First-principles data

A Ru atom (in C2HO3Ru; bonded to 2 C and O, and to 2 O of the surface) of the adsorbed product of the step O-Ru(C5H5)(CO)2* + H2O → O-Ru(OH)(CO)2* + CpH (earlier: RuCpEt(CO)2 binds at O-H and loses Et as C2H6) on OH-terminated α-cristobalite SiO2(101) bearing 4.9 single Si–OH groups per square nanometer (coverage 0.61 per nm²) was studied in r²SCAN+rVV10 (remark: the product may have lower forms), where its minimum bond distance r_min(Ru–C) equals 1.79 Å, its maximum bond distance r_max(Ru–C) equals 1.83 Å, its length of the Ru–O bond equals 2.04 Å, its shortest Ru–O bond length to the surface equals 2.03 Å, its longest adsorbate–surface Ru–O bond equals 2.25 Å and its vertical offset Δz from the highest non-H atom of the pre-adsorption surface equals 0.6 Å.
A Ru atom (in C9H9O3Ru; bonded to 7 C, and to Pt of the surface) of the adsorbed product of the step Ru(dmbd)(CO)3 → C9H9O3Ru* + H* (Ru(dmbd)(CO)3 dissociates at a C-H bond of one of the diene's methyls; dmbd = 2,3-dimethylbutadiene) on clean (111) surface of platinum (coverage 0.94 per nm²) was studied in r²SCAN+rVV10 (remark: the program warned about the relaxation's electronic state; the product may have lower forms), where its minimum bond distance r_min(Ru–C) equals 1.87 Å, its maximum bond distance r_max(Ru–C) equals 2.45 Å, its Ru–Pt bond length to the surface equals 2.84 Å and its vertical offset Δz from the highest non-H atom of the pre-adsorption surface equals 2.5 Å.
Within r²SCAN+rVV10, a Ru atom (bonded to 4 C, and to 4 Mo of the surface) of intact adsorbed RuCp2 on clean (110) surface of molybdenum (coverage 0.89 per nm²) (remark: partly dissociated, with a bond stretched by over 18%) is found to have a minimum bond distance r_min(Ru–C) of 2.22 Å, a maximum bond distance r_max(Ru–C) of 2.40 Å, a shortest Ru–Mo bond length to the surface of 2.43 Å, a longest adsorbate–surface Ru–Mo bond of 2.81 Å and a vertical offset Δz from the highest non-H atom of the pre-adsorption surface of 1.8 Å.
A Ru atom (in C10H9Ru; bonded to 8 C, and to 2 Al and 2 Ru of the surface) of reacted RuCp2 (split into C10H9Ru (on Al and Ru) and H (on Ru)) on clean RuAl(110) surface (coverage 1.00 per nm²) was studied in r²SCAN+rVV10 (remark: other products may be lower), where its minimum bond distance r_min(Ru–C) equals 2.09 Å, its maximum bond distance r_max(Ru–C) equals 2.35 Å, its shortest Ru–Al bond length to the surface equals 2.62 Å, its longest adsorbate–surface Ru–Al bond equals 2.89 Å, its shortest bond length Ru-Ru (to the surface) equals 2.99 Å and its longest bond length Ru-Ru (to the surface) equals 3.03 Å.